SrLa₄Pb₂GeBi (C2/m, No. 12), (113̄) surface plane
functional: DFT (r2SCAN)
work function: 3.15 eV